* HZO (Pc), pair made of carbon substituting for oxygen and carbon substituting for oxygen, polar orthorhombic phase, Hf and Zr in alternate (001) planes, charge -1, spin 1/2, on the O site with 2 Hf and 2 Zr at a mean 2.19 Å and the O site with 2 Hf and 2 Zr at a mean 2.19 Å, about C1 symmetry, nucleus: Zr with 6 O at 2.04 to 2.76 Å and 2 C at 2.17 to 2.21 Å, 2.21 Å from the atom with the most spin: PBEsol on HSE06 geometries (remark: not checked against measurements; this charge is never the stable one) quadrupole interaction constant eQV_zz/h for zirconium-91 72.4 MHz
* corundum-type gallium oxide, nickel substituting for gallium, charge -1, 2 unpaired electrons, no free-carrier scattering, averaged over directions: PBEsol (partly with r2SCAN force constants) + T-matrix and Boltzmann transport (remark: the same calculation in r2SCAN missed its lab check on dopants that give free carriers; the defect's scattering is probably a little low; leaves out scattering by the defect's spin or reorientation) defect concentration nd that lowers κL by 10% at 300 K 6.5e+20 per cm³
* low-cristobalite SiO2(101) carrying 4.9 single (Q³) SiOH groups per 100 Å², reaction O-Ti(C5H5)(NMe2)2* + H2O → O-Ti(C5H5)(NMe2)(OH)* + HNMe2 (co-reactant's ligand exchange; following O-H* + TiCp(NMe2)3 → O-Ti(C5H5)(NMe2)2* + HNMe2; the grafted Ti is bonded to one O of the surface), 1.63 nm² cell: transition-state theory on r2SCAN+rVV10 (remark: this method missed its lab check on barriers; a higher saddle may lie on the way; a lower path may exist) log10 of the barrier-crossing rate in s⁻¹ per vacant site from the gas phase at 100 °C and 1 Torr 1.4, log10 of the barrier-crossing rate in s⁻¹ per vacant site from the gas phase at 200 °C and 1 Torr 1.5, log10 of the barrier-crossing rate in s⁻¹ per vacant site from the gas phase at 300 °C and 1 Torr 1.6, log10 of the barrier-crossing rate in s⁻¹ per vacant site from the gas phase at 400 °C and 1 Torr 1.7, log10 of the first-order rate constant in s⁻¹ for barrier crossing from the adsorbed state at 100 °C 2.7, log10 of the first-order rate constant in s⁻¹ for barrier crossing from the adsorbed state at 200 °C 4.9
* fluorinated monoclinic ZrO2(-111), with 18.0 F per nm², ligand transfer F* + SOCl2 → Cl* + SOFCl, which hands Cl to a top Zr atom (originally bonded to 5 F and 3 O), 1.33 nm² cell: r2SCAN+rVV10 (remark: other bonds change too; the ligand ends on another atom; the starting site has a lower form; the surface is metastable, as it has a lower form) Cl-Zr distance in the product between the atoms that were meant to bond 4.33 Å
* aluminum arsenide (F-43m), knocked-on arsenic atom, bonded to 4 Al, 144-atom cell at 0 K, kicked along [0.75 0.4 1], 54° from pointing at a bonded neighbour, on a line that passes 1.4 Å from the As atom 3.8 Å ahead: r2SCAN molecular dynamics (remark: not checked against measurements) threshold displacement energy for any permanent damage 16.4 eV, displacement threshold energy Ed for creating a Frenkel pair of any atom 16.4 eV
* product complex of the gas-phase ligand exchange ZnCl2 + Al(N(CH3)2)3 → Zn(N(CH3)2)Cl + Al(N(CH3)2)2Cl, singlet: ωB97X-D3(BJ) zinc–chlorine distance for the bond that the reaction cleaves 4.49 Å, Zn-Cl MBO (bond broken on reaction) 0.00, aluminum–nitrogen distance for the bond that the reaction cleaves 1.93 Å, Al-N MBO (bond broken on reaction) 0.63, Zn-N internuclear distance for the bond formed in going from reactants to products 2.02 Å, Zn-N MBO (bond formed on reaction) 0.57
* thermal ALD of HfSi on Si-terminated HfSi(210) (axes b < c < a) from HfCpCl3, then SiH3CH3, doses: 10 Pa for 2 s then 100 Pa for 10 s, with 5 s purges: a mean-field microkinetic model on rev-vdW-DF2 (worse than guessing on published processes) (remark: this model missed its lab check; the model has no sink for the precursor's carbon, so any that stays limits growth; no growth of HfSi, with solid SiC favoured; that may be false, as this functional puts deposition too far uphill) net Hf atom uptake per ALD cycle at 100 °C 0.00 atoms/nm², net Si atom uptake per ALD cycle at 100 °C 0.00 atoms/nm², net Hf atom uptake per ALD cycle at 200 °C 0.00 atoms/nm², net Si atom uptake per ALD cycle at 200 °C 0.00 atoms/nm², net Hf atom uptake per ALD cycle at 300 °C 0.00 atoms/nm², net Si atom uptake per ALD cycle at 300 °C 0.00 atoms/nm²
* bare Ni(111) surface, ordered monolayer of the alkyne C10H18 (R-C≡CH → RCC* + ½ H2, R = octyl), 5.5 molecules per nm², 2 per cell: rev-vdW-DF2 (remark: this kind of calculation missed its lab check; such tilts were far too large) average tilt of the tails away from the perpendicular to the surface 21.5 deg
* TS of the ligand exchange PtH(CH3)(CO)2(g) + SiH4(g) → PtH2(CO)2(g) + SiH3CH3(g), singlet path, step 1 of 2: ωB97X-D3(BJ) imaginary frequency magnitude 217 cm-1, bond length d_Pt–Si of the additional bond between the two reacting species 2.56 Å, Mayer bond order of the additional Pt–Si bond between the two reactants 0.44, q_Hirshfeld (first reactant fragment) 0.08 e
* IGZO (P2/m), pair made of zinc on the gallium site and nitrogen substituting for oxygen, with its cations ordered, on the O site with 2 Ga + 2 Zn neighbours at a mean 1.99 Å, net spin 2 μB at charge 0 and 1 μB at charge -1, in a metastable form at charge -1: HISS + one-dimensional multiphonon theory with HSE06 coupling (remark: one charge is never the lowest (negative U); the pair isn't bound at some charges; other routes probably dominate; depends on where the coupling is taken; such values missed their lab check badly, and real capture can be far faster) electron-capture cross section of the 0 charge state at 300 K, direct multiphonon process 4.7e-21 cm²
* cubic BAs (F-43m), Bi on B's site, charge 0: r2SCAN (remark: such values missed their lab check; one k-point can split like atoms by about 0.3 eV) initial-state As 3d core-level binding energy shift relative to the pristine crystal, averaged over 3 atoms at 2.6 Å from the defect center (lower value of 2 inequivalent site types at that distance) -0.15 eV, initial-state As 3d core-level binding energy shift relative to the pristine crystal for an atom 2.6 Å from the defect center (higher value of 2 inequivalent site types at that distance) 0.10 eV
* 2H-MoS2 (P63/mmc), N on S's site next to O on S's site, 2H polytype, at the measured lattice, charge -1, C3v symmetry, local vibrational mode: the 3rd highest of 3, shared by the defect's N and O: r2SCAN harmonic vibrational frequency 532 cm-1, ν̃_harm (¹⁴N → ¹⁵N at the defect's N) 527 cm-1, harmonic vibrational frequency with ¹⁸O substituted for ¹⁶O at the defect O atom 519 cm-1
* amorphous ternary oxide containing indium and gallium in a mole ratio of 1 to 1, O atom (bonded to 3 Ga at 1.84 to 1.94 Å), defect-free, quenched sample 5: HSE06 on r2SCAN geometries (remark: such values missed their lab check; a learned potential made the glass) NQCC C_Q for ¹⁷O 6.13 MHz
* amorphous In-Zn oxide (In:Zn = 2:1), O atom (bonded to 2 In and 2 Zn; 1.83 Å from the defect) at interstitial H (charge +1; as a hydroxyl; nearest metals In at 2.6 Å, In at 2.6 Å, In at 2.7 Å, Zn at 2.8 Å and Zn at 2.9 Å): r2SCAN (remark: such values missed their lab check; a learned potential made the glass) NQCC C_Q for ¹⁷O -1.74 MHz, electric-field-gradient (EFG) asymmetry η 0.42
* cubic Y2O3 (Ia-3), Bi on Y's site, on the Y site with 6 O neighbours at a mean 2.28 Å, net spin 0 μB at charge 0 and 1 μB at charge -1: HSE06 + one-dimensional multiphonon theory (remark: one charge is never the lowest (negative U); such values missed their lab check badly, and real capture can be far faster) electron-capture cross section of the 0 charge state at 300 K, direct multiphonon process 3.9e-15 cm², electron-capture cross section of the 0 charge state at 150 K, direct multiphonon process 5.8e-15 cm², electron-capture cross section of the 0 charge state at 450 K, direct multiphonon process 3e-15 cm², electron capture coefficient Cn at 300 K by direct multiphonon capture, initial charge state 0 6.3e-08 cm³/s, thermal activation energy of σn near 300 K, electron capture at q = 0 -0.02 eV
* InAlP2 (P-4m2) with Sn on 3.12% of the Al sites (3.4×10²⁰ cm⁻³), ordered alloy, periodic array of neutral dopants, at the undoped r2SCAN lattice, no spin-orbit coupling: r2SCAN (remark: not checked against measurements; its carriers are neither clearly free nor bound) calculated majority-spin in-gap impurity band centroid above the valence band edge 1.83 eV, calculated in-gap impurity band minimum above the VBM (majority spin) 1.60 eV, calculated highest energy of the dopant-induced gap band in the majority spin channel with respect to the VBM 1.90 eV, majority-spin in-gap impurity band (IB) filling factor 86 %, Sn contribution to the majority-spin impurity band in the band gap 29 %, weight of the majority-spin in-gap impurity band on the neighbors of Sn 45 %